dimagnesium tricarbide [Pnnm, no. 58] was studied in HSE06+BSE, where its binding energy of the lowest direct exciton equals 0.662 eV, its energy of the lowest bright exciton equals 3.062 eV and its refractive index at 589 nm with excitons equals 2.540.

Within PET-OMAD-S (machine-learned potential), Au4In [I4/m, no. 87] is found to have a lowest optical phonon at the zone centre (negative if imaginary) of 52.90 cm⁻¹.